BaCrSe$_3$ in Pm$\bar{3}$m / r2SCAN+SOC (remark: not the ground state) / mean density of states in a window of roughly ±0.2 eV centred on E$_F$: 0.633 states/eV per atom / max. atomic spin moment m$_s$: 2.914 Bohr magnetons / maximum absolute m$_{orb}$ over all atomic sites: 0.015 Bohr magnetons
ordered TiTa$_{0.5}$Nb$_{0.5}$CoAl$_5$ in I4/mmm / PBEsol / average volume per atom: 14.8 Å3/atom